Simulation summary

I4/mmm La2O2Te(103) on Pn-3m Cu2O(110) / r2SCAN+rVV10 / smallest cross-interface atomic separation: 1.82 angstrom / dipole-induced potential shift at the interface: -0.589 eV
Fm-3m Pt(100) on I4/mmm K2MgH4(001) / r2SCAN+rVV10 / smallest cross-interface atomic separation: 1.64 angstrom / dipole-induced potential shift at the interface: 5.30 eV
silver (111)/distrontium silicide (100) / r2SCAN+rVV10 / smallest cross-interface atomic separation: 2.57 angstrom / dipole-induced potential shift at the interface: 2.33 eV
Pd4Se (001)/cubic lanthanum aluminate (110), fit 3 / r2SCAN+rVV10 / smallest cross-interface atomic separation: 2.04 angstrom / dipole-induced potential shift at the interface: 0.373 eV
lithium (100)/aluminum titanate (011) / r2SCAN+rVV10 / smallest cross-interface atomic separation: 1.87 angstrom / dipole-induced potential shift at the interface: -0.368 eV
rock-salt niobium nitride (100)/GST (0001) / r2SCAN+rVV10 / smallest cross-interface atomic separation: 3.07 angstrom / dipole-induced potential shift at the interface: -0.872 eV
AlInP2 (001) [zincblende (100)]/silica (001) [I-42d], fit 2 / r2SCAN+rVV10 / smallest cross-interface atomic separation: 2.00 angstrom
palladium (100)/lutetium oxide (100) / r2SCAN+rVV10 / smallest cross-interface atomic separation: 1.98 angstrom / dipole-induced potential shift at the interface: 1.68 eV
zirconium (0001)/zinc selenide (110) / r2SCAN+rVV10 / smallest cross-interface atomic separation: 2.69 angstrom / dipole-induced potential shift at the interface: 0.351 eV
lead (100)/silicon (100) / r2SCAN+rVV10 / smallest cross-interface atomic separation: 2.82 angstrom / dipole-induced potential shift at the interface: -1.12 eV
dicobalt boride (110)/manganese dioxide (100) / r2SCAN+rVV10 / smallest cross-interface atomic separation: 1.89 angstrom / dipole-induced potential shift at the interface: -2.53 eV
PrCd (111)/SiC2N4 (111) / r2SCAN+rVV10 / smallest cross-interface atomic separation: 2.42 angstrom / dipole-induced potential shift at the interface: -0.841 eV
silver (100)/bismuth oxide (010) / r2SCAN+rVV10 / smallest cross-interface atomic separation: 2.29 angstrom / dipole-induced potential shift at the interface: 0.720 eV
zirconium tritelluride (001)/CaPtO3 (010) / r2SCAN+rVV10 / smallest cross-interface atomic separation: 3.18 angstrom / dipole-induced potential shift at the interface: 3.22 eV
rubidium trisulfide (010)/CZTS (001) / r2SCAN+rVV10 / smallest cross-interface atomic separation: 2.24 angstrom
LuIr2 (100)/Ba2OTe (001) / r2SCAN+rVV10 / smallest cross-interface atomic separation: 2.80 angstrom / dipole-induced potential shift at the interface: 2.45 eV
platinum silicide (101)/hafnium silicate (101) / r2SCAN+rVV10 / smallest cross-interface atomic separation: 1.70 angstrom / dipole-induced potential shift at the interface: 0.777 eV
Pm-3m YPd3(100) on Pm-3m ScF3(100) / r2SCAN+rVV10 / smallest cross-interface atomic separation: 2.35 angstrom / dipole-induced potential shift at the interface: -0.747 eV
AlTi4N3 (0001)/indium arsenide (111)A / r2SCAN+rVV10 / smallest cross-interface atomic separation: 2.60 angstrom / dipole-induced potential shift at the interface: 0.726 eV
Fm-3m Pb(111) on Fm-3m Li2O(111) / r2SCAN+rVV10 / smallest cross-interface atomic separation: 3.01 angstrom / dipole-induced potential shift at the interface: 0.834 eV
tungsten carbide (11-20)/ScAlN2 (100) [wurtzite (11-20)] / r2SCAN+rVV10 / smallest cross-interface atomic separation: 1.50 angstrom / dipole-induced potential shift at the interface: 1.05 eV
Pd2B (010)/yttrium fluoride (111) / r2SCAN+rVV10 / smallest cross-interface atomic separation: 2.28 angstrom / dipole-induced potential shift at the interface: 0.305 eV
cobalt disulfide (100)/silicon disulfide (010) / r2SCAN+rVV10 / smallest cross-interface atomic separation: 2.81 angstrom / dipole-induced potential shift at the interface: 0.500 eV
SRO (010)/neodymium oxybromide (001) / r2SCAN+rVV10 / smallest cross-interface atomic separation: 2.67 angstrom / dipole-induced potential shift at the interface: 1.37 eV